First-principles data

NdTe in Fm$\bar{3}$m, (100) face by DFT-r2SCAN (remark: on (100), next to Nd) => barrier to splitting gaseous H2O in r2SCAN 0.64 eV, barrier to splitting adsorbed H2O in r2SCAN 1.33 eV, transition-state energy for splitting H2O in r2SCAN 0.637 eV
Ta2NbPt3 in Pmma, (100) surface by DFT-r2SCAN (remark: on the NbPt side of (100), with the saddle 0.81 eV below the gas) => barrier to splitting gaseous H2O in r2SCAN 0.00 eV
CsBaFe$_4$As$_4$ in Cmmm, (010) face by DFT-r2SCAN (remark: on (010), with the saddle 0.30 eV below the gas) => barrier to splitting gaseous H2O in r2SCAN 0.00 eV
NbRhGe in Pnma, (210) face by DFT-r2SCAN (remark: on (210), with the saddle 0.28 eV below the gas) => barrier to splitting gaseous H2O in r2SCAN 0.00 eV
TiGe$_2$ in Cmcm, (010) face by DFT-r2SCAN (remark: on the Ti side of (010), O next to Ti, H to Ge and Ti) => barrier to splitting gaseous H2O in r2SCAN 0.14 eV, barrier to splitting adsorbed H2O in r2SCAN 0.88 eV, transition-state energy for splitting H2O in r2SCAN 0.141 eV
Li$_3$Cu$_{13}$ in Amm2, (100) face by DFT-r2SCAN (remark: on the first side of (100), with the saddle 0.12 eV below the gas) => barrier to splitting gaseous H2O in r2SCAN 0.00 eV
MnFe$_6$Ga$_6$ in R$\bar{3}$m, (11$\bar{2}$0) face by DFT-r2SCAN (remark: on (11−20), next to Fe) => barrier to splitting gaseous H2O in r2SCAN 0.32 eV, barrier to splitting adsorbed H2O in r2SCAN 0.86 eV, transition-state energy for splitting H2O in r2SCAN 0.325 eV
beta-MoGe$_2$ in I4/mmm, (001) face by DFT-r2SCAN (remark: on (001), next to Ge) => barrier to splitting gaseous H2O in r2SCAN 0.53 eV, barrier to splitting adsorbed H2O in r2SCAN 0.70 eV, transition-state energy for splitting H2O in r2SCAN 0.525 eV, energy of H2O's fragments side by side in r2SCAN -0.43 eV
Hf$_3$Ge$_2$ in P4/mbm, (100) face by DFT-r2SCAN (remark: on (100), with the saddle 1.07 eV below the gas) => barrier to splitting gaseous H2O in r2SCAN 0.00 eV
mu-phase Ta$_7$Fe$_6$, (0001) face by DFT-r2SCAN (remark: on the Ta side of (0001), with the saddle 0.63 eV below the gas) => barrier to splitting gaseous H2O in r2SCAN 0.00 eV
HfCu$_2$ in P6/mmm, (11$\bar{2}$0) face by DFT-r2SCAN (remark: on (11−20), with the saddle 0.66 eV below the gas) => barrier to splitting gaseous H2O in r2SCAN 0.00 eV
RuB2 in Pmmn, (110) surface by DFT-r2SCAN (remark: on (110), with the saddle 0.19 eV below the gas) => barrier to splitting gaseous H2O in r2SCAN 0.00 eV